First-principles data

formula; case; method; remark; quadrupole coupling C_Q of ¹⁷O [MHz]
amorphous InGaZnO4 of low density (4.75 g/cm³); "O atom (bonded to 1 In, 1 Ga and 1 Zn; 2.96 Å from the defect) at an O vacancy holding one H (charge +1; as H on metal; the missing O was bonded to 2 In, 1 Ga and 1 Zn; nearest metals Zn at 2.1 Å, Ga at 2.2 Å, In at 2.6 Å, In at 2.7 Å and Ga at 3.3 Å)"; HSE06 on r²SCAN geometries; "such values missed their lab check; a learned potential made the glass"; 4.75